Fe4IrCoGe2 (P-4m2), As atom occupying a Ge lattice site, on 1 of 8 sublattice sites by r²SCAN+rVV10 (remark: doubtful) → net spin moment of the cell 45.36 μB
Ag2GeTe3 (Imm2), (1 0 0) surface plane, thickness t = 8.9 Å by r²SCAN → surface energy 0.22 J/m²
TiSb3P (Pm) by HSE06 → volume 23.5 Å³ per atom
ordered Sc0.2In0.4Ga0.4N (Cm) by r²SCAN (remark: doubtful) → hole mass (harmonic mean over directions) 0.543 m_e
BaAuBiSe3 (P21/m), (0 1 0) surface plane, thickness t = 8.5 Å by HSE06 (remark: doubtful: it includes the strain energy of another functional's geometry) → surface energy 0.21 J/m²
Ba4Pb2HfO8 (I4/mmm) by HSE06 → formation energy -2.41 eV per atom
Al2Ge2O7 (P21/m), In substituting for Ge (site 1 of 2), 1 in 8 by r²SCAN+rVV10 → substitution energy 2.54 eV
MgBi2Te4, Sn atom occupying a Bi lattice site in a sheet, on 1 of 8 sublattice sites by HSE06 (remark: doubtful) → net spin moment of the cell 0.500 μB, largest spin moment on one atom 0.091 μB
CaMg6VO8 (P4/mmm), neutral O monovacancy (next to 5 Mg and 1 V), 32-site supercell by SCAN0 (remark: doubtful) → theoretical widest gap near the Fermi level 4.062 eV
ordered Hf1.5Zr0.5BiAs (P3m1) by PET-OMat-S (machine-learned potential) → formation energy -0.62 eV per atom
SrCaMg4O6 (C2/m) by r²SCAN → mean distance from Sr to its 8 nearest neighbours 2.641 Å, mean distance from Ca to its 8 nearest neighbours 2.630 Å
SrCaAg3 (Cmcm), Na atom occupying a Ca lattice site, on 1 of 6 sublattice sites by r²SCAN → density of states within about 0.4 eV of the Fermi level 0.430 states/eV per atom